DFT results

* HfO₂(001) (monoclinic, hydroxylated, 7.6 bridging OH/nm²), band of the O-H stretch of hydrogen-bonded OH bonded to two Hf (the 2nd highest in wavenumber of 3 such; one mode per cell) at the reacting site before the step O-H* + (O)2HfCl2* → (O)3HfCl* + HCl (earlier: HfCl4 binds at O-H and loses Cl as HCl, then the grafted group loses Cl as HCl to another O-H; one surface proton had also moved), cell area 1.1 nm²: r2SCAN+rVV10 (remark: not checked against measurements) infrared intensity (per cell, field normal to the surface) 3.0 km/mol
* alpha-quartz SiO2 (P3221), S on O's site next to interstitial H, net spin 1 μB at charge 0 and 0 μB at charge -1, in a metastable form at charge 0: r2SCAN + one-dimensional multiphonon theory with HSE06 coupling (remark: one charge is never the lowest (negative U); from an extrapolated curve; other routes probably dominate; such values missed their lab check badly, and real capture can be far faster) direct multiphonon capture cross-section at 300 K (hole capture at charge -1) 7.2e-21 cm²